Calculated properties

Formula & System & Theory & min. d(W–As), adsorbate W to surface As [Å] & min. d(Cl–Ga), adsorbate Cl to surface Ga [Å] & Largest change in d(W–Cl) from the free to the adsorbed molecule [Å] \\
\hline
WCl5 on clean GaAs(110) & adsorbed as the whole molecule, 0.74 per square nanometre & r2SCAN+rVV10 & 2.68 & 2.51 & 0.155 \\